DFT results

Crystal  Symmetry  System  Theory  Result
MoAuN  No. 11  -  r2SCAN  ΔH_f -0.31 eV/atom
MgSc2S4 (magnesium scandium sulfide)  No. 65  -  r2SCAN  net magnetic moment μ 0.00 Bohr magnetons per atom
Ba2OTe  Cmcm  -  r2SCAN  net magnetic moment μ 0.00 Bohr magnetons per atom
CuP  I4/mmm  no spin  r²SCAN+rVV10  calculated bandgap 0.00 eV